DFT results

Task: estimate the transition-state theory on r2SCAN+rVV10 (no better than guessing on published processes) result for the initial uptake of bis(cyclopentadienyl)ruthenium after the inhibitor acetylacetone (enol) (100 Pa; a layer with a one-molecule gap in each cell wherever it stays) on clean Ru(0001) vs. methylated amorphous SiO<sub>2</sub> as a proxy for SiOCH, with Si-CH<sub>3</sub> and OH densities of 2.8 and 1.4 nm⁻² (10 Pa precursor partial pressure) (remark: this method missed its lab check on sticking probabilities; first steps on ideal surfaces, not a film's selectivity; one patch of a glass that a learned potential made; the slab may have a lower form; this approach missed its lab check on selectivity; uptake on Ru(0001) may be too high; uptake on SiOCH may be too low).
Answer: log10[uptake rate on Ru(0001) / uptake rate on SiOCH] at 150 °C 23.9, log10[uptake rate on Ru(0001) / uptake rate on SiOCH] at 250 °C 19.2 and log10[uptake rate on Ru(0001) / uptake rate on SiOCH] at 350 °C 16.0